HISS predicts that a dangling Ge orbital (three Ge back-bond partners) close to the boundary between a nitrided GeO₂ dielectric and (001)-oriented Ge (0.9 Å from interface 1 on the Ge side) (remark: one site in one model; shallow levels aren't counted) has a stable charge with the Fermi level at the VBM of Ge of 0.00 e and a stable charge with the Fermi level at the CBM of Ge of -1 e.